Computed values

DD-PBE0 on HSE06 geometries predicts that substitutional chlorine in diamond cubic Si (Fd3̄m, No. 227) (charge 0, spin 1/2, about C1 symmetry, nucleus: Si with 4 Si at 2.35 to 2.36 Å, 6.81 Å from the atom with the most spin) (remark: may be spin-contaminated) has a net spin within the atom's Voronoi cell of -0.021 electrons.
DFT-HSE06 predicts that tin-site mercury in rutile SnO₂ (charge +1, spin 1/2, about C2h symmetry, nucleus: Sn with 6 O at 2.04 to 2.13 Å, 3.88 Å from the atom with the most spin, mean of 2 alike) has a net spin within the atom's Voronoi cell of 0.000 electrons, a local s-channel spin population (PAW-sphere projection) of -0.001 electrons and a d contribution to the site's PAW-sphere spin magnetisation of 0.001 electrons.
PBEsol on HSE06 geometries predicts that silicon-site niobium in zinc-blende Si₀.₅Ge₀.₅ (F4̄3m, No. 216) (an ordered alloy, charge 0, spin 1/2, about D2d symmetry, nucleus: Ge with 3 Si at 2.39 to 2.40 Å and 1 Nb at 2.54 Å, 2.54 Å from the atom with the most spin, mean of 4 alike) has a net spin within the atom's Voronoi cell of 0.017 electrons.
r2SCAN on HSE06 geometries gives titanium-site nickel in rutile TiO₂ (P4₂/mnm, No. 136) (charge -2, spin 1, about D2h symmetry, nucleus: Ni with 6 O at 2.04 to 2.05 Å, part of the defect and with the most spin) a net spin within the atom's Voronoi cell of 1.645 electrons.
r2SCAN on HSE06 geometries predicts that a complex of hafnium-site yttrium and hafnium-site tantalum in Hf1 O2 (Pca2₁, No. 29) (charge +1, spin 1/2, about C1 symmetry, nucleus: Ta with 7 O at 1.92 to 2.25 Å, part of the defect, 4.84 Å from the atom with the most spin) (remark: the electron may be partly the host's own) has a net spin within the atom's Voronoi cell of 0.000 electrons.
r2SCAN on HSE06 geometries gives a complex of silicon-site gallium and carbon-site fluorine in 4H-SiC (4H polytype, charge +1, spin 1/2, on the hexagonal site of Si and the quasi-cubic site of C, about C1 symmetry, nucleus: Si with 4 C at 1.88 to 1.89 Å, 2.91 Å from the atom with the most spin) (remark: this charge is never the stable one) a net spin within the atom's Voronoi cell of 0.021 electrons.
DD-PBE0 on HSE06 geometries gives N on P's site next to interstitial H in zinc-blende GaP (F-43m) (charge 0, spin 1/2, about C3v symmetry, nucleus: P with 4 Ga at 2.36 Å, 4.32 Å from the atom with the most spin, mean of 3 alike) a net spin within the atom's Voronoi cell of 0.000 electrons.
DFT-HSE06 gives vanadium (V, which isn't a vacancy) on Zr's site in monoclinic ZrO2 (P21/c) (charge +2, spin 1/2, about C1 symmetry, nucleus: Zr with 7 O at 2.03 to 2.23 Å, 2.22 Å from the atom with the most spin) (remark: a lower, rearranged state exists) a net spin within the atom's Voronoi cell of -0.011 electrons, a local s-channel spin population (PAW-sphere projection) of -0.002 electrons, a PAW-sphere p spin population of the atom of -0.001 electrons and a d contribution to the site's PAW-sphere spin magnetisation of -0.008 electrons.
DFT-HSE06 predicts that Fe on Ga's site next to interstitial Li in wurtzite GaN (P63mc) (charge +1, spin 5/2, about Cs symmetry, nucleus: Fe with 4 N at 1.96 to 1.99 Å, part of the defect and with the most spin) has a net spin within the atom's Voronoi cell of 4.141 electrons, a local s-channel spin population (PAW-sphere projection) of 0.017 electrons, a PAW-sphere p spin population of the atom of 0.089 electrons and a d contribution to the site's PAW-sphere spin magnetisation of 3.943 electrons.
PBEsol on HSE06 geometries gives silicon-site cadmium in alpha-quartz SiO₂ (charge -1, spin 1/2, about C1 symmetry, nucleus: Si with 4 O at 1.57 to 1.64 Å, 4.13 Å from the atom with the most spin) a net spin within the atom's Voronoi cell of 0.002 electrons.
DFT-HSE06 gives aluminum-site ruthenium in α-Al₂O₃ (charge -2, spin 1/2, about C1 symmetry, nucleus: Ru with 6 O at 2.10 to 2.30 Å, part of the defect and with the most spin) (remark: this charge is never the stable one) a net spin within the atom's Voronoi cell of 0.811 electrons, a local s-channel spin population (PAW-sphere projection) of 0.005 electrons, a PAW-sphere p spin population of the atom of 0.001 electrons and a d contribution to the site's PAW-sphere spin magnetisation of 0.784 electrons.
PBEsol on HSE06 geometries gives Au on Al's site in wurtzite AlN (P63mc) (charge +2, spin 1, about C3v symmetry, nucleus: Al with 4 N at 1.86 to 1.92 Å, 1.92 Å from the atom with the most spin, mean of 3 alike) a net spin within the atom's Voronoi cell of 0.001 electrons.
DFT-HSE06 predicts that silicon-site technetium in β-Si₃N₄ (charge -2, spin 1/2, about C1 symmetry, nucleus: Si with 4 N at 1.65 to 1.76 Å, 3.03 Å from the atom with the most spin) has a net spin within the atom's Voronoi cell of 0.015 electrons, a local s-channel spin population (PAW-sphere projection) of 0.004 electrons, a PAW-sphere p spin population of the atom of 0.003 electrons and a d contribution to the site's PAW-sphere spin magnetisation of 0.003 electrons.
r2SCAN on HSE06 geometries gives Fe on C's site in C (Fd-3m) (charge -1, spin 1/2, about C3v symmetry, nucleus: C with 4 C at 1.52 to 1.55 Å, 3.97 Å from the atom with the most spin, mean of 3 alike) a net spin within the atom's Voronoi cell of 0.009 electrons.
DD-PBE0 on HSE06 geometries predicts that substitutional cobalt in diamond-cubic Ge (at the measured lattice, charge 0, spin 1/2, about C3v symmetry, nucleus: Ge with 1 Co at 2.38 Å and 3 Ge at 2.44 to 2.47 Å, 2.38 Å from the atom with the most spin, mean of 3 alike) (remark: may be spin-contaminated) has a net spin within the atom's Voronoi cell of -0.047 electrons.
r2SCAN on HSE06 geometries gives hafnium-site rhodium in ordered Hf₀.₅Zr₀.₅O₂ (Pc, No. 7) (polar orthorhombic phase, Hf and Zr in alternate (001) planes, charge +1, spin 1, about C1 symmetry, nucleus: Zr with 7 O at 2.06 to 2.28 Å, 3.64 Å from the atom with the most spin) a net spin within the atom's Voronoi cell of 0.005 electrons.
DD-PBE0 on HSE06 geometries gives N on As's site next to Sn on Ga's site in zinc-blende GaAs (F-43m) (charge 0, spin 1/2, about C3v symmetry, nucleus: Ga with 1 N at 2.03 Å and 3 As at 2.47 to 2.52 Å, 2.03 Å from the atom with the most spin, mean of 3 alike) (remark: a mean over unlike nuclei or directions) a net spin within the atom's Voronoi cell of 0.019 electrons.
DD-PBE0 on HSE06 geometries predicts that a complex of oxygen-site nitrogen and germanium-site aluminum in tetragonal GeO₂ (charge +1, spin 1/2, about C1 symmetry, nucleus: Ge with 5 O at 1.84 to 1.92 Å and 1 N at 1.94 Å, 1.94 Å from the atom with the most spin) (remark: this charge is never the stable one) has a net spin within the atom's Voronoi cell of -0.004 electrons.
r2SCAN on HSE06 geometries gives titanium-site ruthenium in antiferrodistortive SrTiO₃ (charge +1, spin 3/2, about C1 symmetry, nucleus: Ru with 6 O at 1.90 to 1.96 Å, part of the defect and with the most spin) (remark: some of the distortion may be the host's own) a net spin within the atom's Voronoi cell of 1.910 electrons.
DFT-HSE06 gives a complex of hydrogen at an interstitial site and lanthanum-site hafnium in hexagonal La₂O₃ (charge -1, spin 1/2, about Cs symmetry, nucleus: La with 7 O at 2.32 to 2.79 Å, 3.86 Å from the atom with the most spin, mean of 2 alike) (remark: a lower, rearranged state exists; the cell is far too small for this state) a net spin within the atom's Voronoi cell of 0.005 electrons, a d contribution to the site's PAW-sphere spin magnetisation of 0.003 electrons and a N_f↑ − N_f↓ in the atom's PAW sphere of 0.002 electrons.
PBEsol on HSE06 geometries predicts that yttrium-site copper in cubic Y₂O₃ (charge -1, spin 1/2, on the Y site with 6 O at a mean 2.28 Å, about C1 symmetry, nucleus: Y with 6 O at 2.24 to 2.37 Å, 4.06 Å from the atom with the most spin) has a net spin within the atom's Voronoi cell of 0.004 electrons.
r2SCAN on HSE06 geometries gives F on O's site next to P on Si's site in ZrSiO4 (I41/amd) (charge -1, spin 1/2, about C1 symmetry, nucleus: Zr with 1 F at 2.10 Å and 7 O at 2.17 to 2.33 Å, 3.47 Å from the atom with the most spin) (remark: this charge is never the stable one) a net spin within the atom's Voronoi cell of 0.263 electrons.
DFT-HSE06 predicts that an indium antisite on the phosphorus site in zinc-blende InP (charge -1, spin 1/2, about Cs symmetry, nucleus: P with 4 In at 2.54 to 2.61 Å, 4.14 Å from the atom with the most spin, mean of 2 alike) has a net spin within the atom's Voronoi cell of 0.043 electrons, a local s-channel spin population (PAW-sphere projection) of 0.004 electrons and a PAW-sphere p spin population of the atom of 0.021 electrons.
DFT-HSE06 gives Si on Hf's site next to a vacancy of O in HfSiO4 (I41/amd) (charge -1, spin 1/2, about C1 symmetry, nucleus: Si with 3 O at 1.74 to 1.76 Å, part of the defect and with the most spin) a net spin within the atom's Voronoi cell of 0.626 electrons, a local s-channel spin population (PAW-sphere projection) of 0.252 electrons, a PAW-sphere p spin population of the atom of 0.146 electrons and a d contribution to the site's PAW-sphere spin magnetisation of 0.004 electrons.